First-principles data

At the PET-OMat-S (machine-learned potential) level, LuNiIn2 [Cmcm] shows a B0 of 83 GPa.